Task: estimate the r2SCAN result for a nanosheet of NbWTe₄ (εyy = +2%, other strain components zero, y in-plane and ⊥ shortest lattice vector).
Answer: WF 5.1 eV

Q: What does PBEsol give for a 2D sheet of WReSeS$_{3}$ (-2% uniaxial strain along the shortest lattice vector) (remark: doubtful)?
A: The WF is 4.3 eV.

Q: What does HSEsol give for a sheet of TiOCl (remark: doubtful: this k-mesh is coarse for a metal)?
A: The WF is 5.0 eV.

Task: estimate the r2SCAN result for a 2D sheet of CrS$_{2}$ (remark: not the ground state).
Answer: WF 6.5 eV

Task: estimate the PBEsol result for a 2D sheet of HfZrTi$_{2}$Se$_{8}$ (+1% in-plane uniaxial strain perpendicular to the shortest lattice vector).
Answer: WF 5.3 eV

Q: What does r2SCAN give for a two-dimensional (2D) nanosheet of HfTaS₂Se₂ (strained +4.8% along both in-plane axes)?
A: The WF is 5.0 eV.

Task: estimate the PBEsol result for a 2D sheet of Nb$_{2}$S$_{2}$SeTe (remark: doubtful).
Answer: WF 5.6 eV

Q: What does r2SCAN give for a sheet of Ti4Se3Te5 (remark: doubtful)?
A: The WF is 5.0 eV.

Task: estimate the LDA result for a 2D sheet of NbMoTe$_{4}$.
Answer: WF 5.3 eV

Task: estimate the AM05 result for a 2D sheet of AgF (under an in-plane biaxial strain of -1%).
Answer: WF 6.3 eV

Task: estimate the PBEsol result for a 2D sheet of Au$_{3}$Ga$_{3}$Se$_{4}$Te$_{2}$ (same cell size and shape as In$_{3}$Ga$_{3}$Se$_{4}$Te$_{2}$) (remark: doubtful).
Answer: WF 5.4 eV

Q: What does SOGGA give for a sheet of NpTeO5 (remark: doubtful)?
A: The WF is 5.6 eV.